Calculated properties

With PBEsol, we obtain for orthorhombic ZrFeH₂ in Cmmm, orthorhombic a net magnetic moment μ of 0.10 μB/atom.

Calculations on cubic Fe₄Al₁₃Si₄ in F4̄3m, cubic with PBE yield a net magnetic moment μ of 0.00 μB/atom.

Calculations on monoclinic Li₇Mn₄CoO₁₂ in C2, monoclinic ((001) biaxial strain, ε_∥ = +2%, ε_⊥ = 0) with PBEsol (remark: not the ground state) yield a net magnetic moment μ of 0.58 μB/atom.

With PBE+U, we obtain for trigonal La₃Fe₅SiO₁₄ in P3, trigonal a net magnetic moment μ of 0.22 μB/atom.